Computed values

At the r2SCAN level, an iodine-on-tellurium substitution (site 1 of 3) in trigonal ordered HgSe0.5Te0.5 (space group P3m1) (1 in 9) shows a substitution energy of -0.10 eV.